Compound	Case	Functional	Remark	¹⁹⁷Au principal hyperfine coupling constant of smallest magnitude [MHz]	Intermediate-magnitude principal value of the ¹⁹⁷Au hyperfine tensor [MHz]	Largest-magnitude ¹⁹⁷Au hyperfine A-tensor eigenvalue [MHz]	Core-polarization term of ¹⁹⁷Au A_iso [MHz]
silicon-I	pair made of Au on a lattice site and the vanadium interstitial, charge +2, spin 1, about C2v symmetry, nucleus: Au with 4 Si at 2.42 to 2.48 Å and 1 V at 2.75 Å, part of the defect, 2.75 Å from the atom with the most spin	HSE06	transition-metal guests' couplings missed their lab check	-3.93	10.3	12.3	0.84